DFT results

Formula & System & Method & Remark & Smallest bond length d(O–La) [Å] & Maximum bond distance r_max(O–La) [Å] & Length of the O-Al bond to the adsorbed species [Å] & H···A contact length of the accepted hydrogen bond (D = O) [Å] \\
\hline
hexagonal La2O3(0001) hydroxylated to 10.0 OH groups/nm² & surface O atom (bonded to 2 La, and to Al of the adsorbate; accepting an H bond from O; 0.4 Å below the adsorbate-free surface's top heavy atom) beside the adsorbed product of the step O-H* + O-AlMe2* → (O)2AlMe* + CH4 (earlier: AlMe3 monomer binds at O-H and loses Me as CH4), at a coverage of 0.83/nm² & r2SCAN+rVV10 & one of several forms of this termination; the surface is metastable, as it has a lower form; the product may have lower forms & 2.39 & 2.47 & 1.76 & 2.17 \\